Simulation summary

| Compound | Space group | Functional | Maximum spin magnetic moment on a single atom [μB] |
|---|---|---|---|
| Cr₈K₂RbO₁₇ | #8 | PBE+U | 2.810 |